{"compound": "tetragonal LaRbSe4", "space_group": "P4/nbm, tetragonal", "method": "DFT (PBE)", "formation energy [eV per atom]": -1.22}
{"compound": "ZrI2", "space_group": "R-3", "method": "r2SCAN+D3", "density [g/cm³]": 5.57, "energy above competing phases [meV/atom]": 67}
{"compound": "trigonal N2PUZr", "space_group": "P3m1, trigonal", "method": "DFT (r2SCAN)", "volume [Å³ per atom]": 15.5}
{"compound": "orthorhombic CuKSb2Se4", "space_group": "Cmcm, orthorhombic", "method": "r2SCAN+rVV10", "bulk modulus [GPa]": 43}